DFT results

At the HSE06 level, Zr2TeSe in Pmc2_1, #26 (remark: doubtful: the cell and its end members may not have kept one structure) shows an energy of mixing from ZrTe and ZrSe in the Pnma structure of 53.20 meV/atom.